DFT results

- 4H-SiC (P63mc), F on C's site, 4H polytype, charge +1, Cs symmetry: HSE06 at r2SCAN's lattice mean separation of the defect's fluorine atom from 2 neighbouring silicon atoms 1.789 Å